PBEsol+D3(BJ) predicts that CsRbMg₂Sb₂ (space group P4mm) has a computed lowest direct band-gap energy E_dir of 1.026 eV.

DFT-r2SCAN predicts that Tl3NbS4 (space group I-43m) has a static k value of 19.2.

DFT-HSE06 predicts that Mg₆Hf₂ZrIn₃ (space group C2/m) (external pressure of 2 GPa) has a computed bandgap energy of 0.00 eV.

DFT-PBEsol gives SrHgIn2Ge (space group I4mm) (-0.8% biaxial strain in the (110) plane) a V/N of 25.8 Å³/atom.

r2SCAN+D3(BJ) gives 3R-molybdenum diselenide (under uniaxial strain of -0.75% in the [11-20] direction) a frequency of the lowest Γ-point optical mode (negative values denote imaginary frequencies) of 170.9 cm^-1.

DFT-PBEsol gives AgBiOTe (space group P4/nmm) a density of electronic states g(E) within roughly 0.2 eV on either side of the Fermi level of 0.053 states/eV per atom.

DFT (LDA) predicts that MnCo (space group Cmmm) (remark: not the ground state) has a density of electronic states g(E) within roughly 0.2 eV on either side of the Fermi level of 1.714 states/eV per atom and a largest atomic spin magnetic moment of 0.001 μ_B.

TPSS predicts that Zr₂Ru (space group P-3m1) (lattice fixed to that of Ta₂Ru) has a density of electronic states g(E) within roughly 0.2 eV on either side of the Fermi level of 1.075 states/eV per atom.